DFT results

| Crystal | Space group | Case | Theory | Remark | E(2+/1+) - E<sub>VBM</sub> [eV] | E<sub>CBM</sub> - E(2+/1+) [eV] |
|---|---|---|---|---|---|---|
| α-quartz SiO<sub>2</sub> | No. 154 | P replacing O, net magnetization 1 μB (q = +2), 2 μB (q = +1), metastable geometry for q = +2 | HISS | it has rearranged away from the named sites; the spin is unsure; this method missed its lab check | 2.24 | 6.74 |